First-principles data

formula & space group & theory & E$_{form}$ [eV atom⁻¹] \\
\hline
Mg2PbAs2 & P-3m1 & r²SCAN+rVV10 & -0.55 \\